orthorhombic VMoSi<sub>2</sub> [Pmmm] by AM05 -> average DOS within approximately ±0.2 eV of the Fermi level 0.686 states/eV per atom, mean magnitude of the group velocity on the Fermi surface 4.913 10⁵ m/s